formula & symmetry & system & theory & remark & result & experiment \\
\hline
orthorhombic Sr$_2$PdO$_4$ (0 1 0) surface & Pbam & 14.6 Å film & HSE06 & - & E$_{vac}$ − E$_{CBM}$ 2.5 eV & - \\
Mg2MnSe3 & Imm2 & - & HSE06 & not the ground state & net magnetization 0.8 μB/atom & - \\
tetragonal La$_2$Ni$_4$GeSi$_3$ & P$\bar{4}$m2 & neutral lanthanum monovacancy, 30-atom cell & LDA & - & density of states within about 0.4 eV of the Fermi energy 0.628 states/eV per atom & - \\
μ-phase Ta$_6$Ni$_7$ & - & - & r2SCAN & - & E$_{form}$ -0.3 eV atom⁻¹ & - \\
tetragonal YRu$_4$Sn$_6$ (0 0 1) surface & I$\bar{4}$2m & 14.7 Å film & r2SCAN & - & surface formation energy 1.5 J m-2 & - \\
hexagonal BaGa$_4$O$_7$ & P6$_3$/m & - & HISS & - & hole effective mass (harmonic mean over directions) 1.381 m₀; G$_{Hill}$ 76.50 GPa; isotropic Young's modulus in the Voigt–Reuss–Hill (VRH) scheme 198.4 GPa; elastic stiffness constant C$_{11}$ 272.2 GPa; elastic stiffness constant C$_{12}$ 131.0 GPa; elastic stiffness constant C$_{13}$ 89.26 GPa & - \\
tetragonal Y$_2$Au$_3$AgGa$_4$ & P$\bar{4}$m2 & neutral gold monovacancy (5-fold site), 30-atom cell, from the pure elements & r2SCAN+SOC & doubtful: it includes the strain energy of another functional's geometry & ΔE$_f$ 1.6 eV & - \\
cubic strontium gallate (SrGa$_2$O$_4$) & Fd$\bar{3}$m & - & r2SCANh & - & computed band gap 3.6 eV & SrGa2O4 (phase not stated): optical gap 4.7 eV (optical absorption) \\